Simulation summary

* Mn-Pt-Zn compound MnPt₄Zn₃ in I4/mmm: DFT (r2SCAN) net magnetic moment 0.0 μB per atom